Formula, Space group, Case, Functional, Remark, Defect formation energy [eV]
hexagonal Ca₂La₃Sn₃, P6₃/mcm, "V_Ca⁰ defect, 32-atom cell, from the pure elements", DFT (LDA), doubtful: it includes the strain energy of another functional's geometry, 1.85